Computed values

gas-phase dissociation Sn(NMe2)3⁻ → Sn(NMe2)2 + NMe2⁻; ωB97M-V//ωB97X-D3(BJ) (remark: not checked against measurements); ΔE of dissociation at 0 K 2.62 eV